Calculated properties

## orthorhombic perovskite NaMgF₃(010) deposited on hexagonal ZnO(11-20)
r2SCAN+rVV10 results
work of separation: 1.53 J/m^2
minimum distance across the interface d_min: 2.00 Å
interface dipole Δ: -0.905 eV

## orthorhombic GaO₂H(100) deposited on rhombohedral RbNdSe₂(0001), lattice match 2
r2SCAN+rVV10 results
work of separation: 0.193 J/m^2
minimum distance across the interface d_min: 2.97 Å
interface dipole Δ: 1.61 eV

## orthorhombic SrSn(010) deposited on cubic InSb(110)
r2SCAN+rVV10 results
remark: this method failed a lab check: work of separation
work of separation: 0.699 J/m^2

## tetragonal V₈N(100) deposited on tetragonal TiAl(110)
r2SCAN+rVV10 results
work of separation: 4.26 J/m^2
minimum distance across the interface d_min: 2.51 Å
work function of V₈N minus that of TiAl: 0.766 eV

## cubic Ca₃SnO(110) deposited on cubic SrF₂(110)
r2SCAN+rVV10 results
work of separation: 1.04 J/m^2
minimum distance across the interface d_min: 2.23 Å
interface dipole Δ: 1.43 eV

## proustite Ag₃AsS₃(11-20) deposited on tetragonal BaS₃(101)
r2SCAN+rVV10 results
work of separation: 0.584 J/m^2
minimum distance across the interface d_min: 2.45 Å
interface dipole Δ: 1.04 eV

## P63/mmc Ti(0001) on R-3c Ga2O3(0001)
r2SCAN+rVV10 results
remark: this method failed a lab check: work of separation
work of separation: 2.86 J/m^2

## fcc Ag(110) deposited on perovskite CaSnO₃(100), lattice match 3
r2SCAN+rVV10 results
remark: this method failed a lab check: work of separation
work of separation: 1.14 J/m^2

## Fm-3m VN(100) on P63/mmc SrIn2P2(0001)
r2SCAN+rVV10 results
remark: this method failed a lab check: work of separation
work of separation: 1.48 J/m^2

## fcc Au(110) deposited on tetragonal PbTiO₃(100)
r2SCAN+rVV10 results
remark: this method failed a lab check: work of separation
work of separation: 0.976 J/m^2

## tetragonal YPO₄(110) deposited on tetragonal SnO₂(101)
r2SCAN+rVV10 results
work of separation: 0.989 J/m^2
minimum distance across the interface d_min: 2.15 Å
interface dipole Δ: -0.380 eV

## tetragonal V₅Si₃(100) deposited on trigonal Te(10-10)
r2SCAN+rVV10 results
remark: this method failed a lab check: work of separation
work of separation: 3.10 J/m^2

## Pd(111) on top of rutile-type SnO₂(101)
r2SCAN+rVV10 results
remark: this method failed a lab check: a work of adhesion's change between two substrates
work of separation: 1.72 J/m^2
W_adh (upper limit 2 × metal surface energy): 1.72 J/m^2
θ_c: 95.2 °

## tetragonal Ba₂SnO₄(001) deposited on orthorhombic LaYO₃(100)
r2SCAN+rVV10 results
work of separation: 0.680 J/m^2
minimum distance across the interface d_min: 2.61 Å
interface dipole Δ: -1.37 eV

## F-43m BP(110) on P4mm BaTiO3(110)
r2SCAN+rVV10 results
work of separation: 1.54 J/m^2
minimum distance across the interface d_min: 1.44 Å
interface dipole Δ: 2.02 eV

## rhombohedral BaSiF₆(11-20) deposited on olivine-type Ca₂GeO₄(101)
r2SCAN+rVV10 results
work of separation: 0.621 J/m^2
minimum distance across the interface d_min: 2.28 Å
interface dipole Δ: 1.62 eV

## fcc Au(100) deposited on triclinic HfZrO₄(110) [baddeleyite (110)]
r2SCAN+rVV10 results
remark: this method failed a lab check: work of separation
work of separation: 1.00 J/m^2

## cubic TaN(100) deposited on cubic Na₂Se(110)
r2SCAN+rVV10 results
remark: this method failed a lab check: work of separation
work of separation: 0.744 J/m^2

## cubic RbBr(100) deposited on tetragonal BaS₃(001)
r2SCAN+rVV10 results
work of separation: 0.169 J/m^2
minimum distance across the interface d_min: 3.40 Å
interface dipole Δ: -0.291 eV

## orthorhombic BaCu₂Se₂(001) deposited on zinc-blende ZnTe(110)
r2SCAN+rVV10 results
work of separation: 0.494 J/m^2
minimum distance across the interface d_min: 2.48 Å
interface dipole Δ: 0.513 eV

## cubic LaMg(111) deposited on TiSi₂(001) (Fddd), lattice match 2
r2SCAN+rVV10 results
work of separation: 2.32 J/m^2
minimum distance across the interface d_min: 2.68 Å
work function of LaMg minus that of TiSi₂: -1.20 eV

## Pm-3m LaMg(111) on P63/mmc Ru(0001), fit 2
r2SCAN+rVV10 results
work of separation: 3.24 J/m^2
minimum distance across the interface d_min: 2.41 Å
work function of LaMg minus that of Ru: -2.80 eV

## monoclinic CuNbO₃(110) deposited on tetragonal TeO₂(101)
r2SCAN+rVV10 results
work of separation: 0.752 J/m^2
minimum distance across the interface d_min: 1.87 Å
interface dipole Δ: 1.10 eV

## marcasite-type NiSb₂(010) deposited on hexagonal TaB₂(10-11)
r2SCAN+rVV10 results
work of separation: 1.26 J/m^2
minimum distance across the interface d_min: 2.17 Å
work function of NiSb₂ minus that of TaB₂: 0.246 eV